First-principles data

crystal; symmetry; system; method; longest B–X distance (X = first-shell neighbor) [Å]; ⟨ε_⊥⟩ [%]
NiB; Cmcm; -1.5% [001] uniaxial strain; GGA-PBEsol; 1.774; 0.529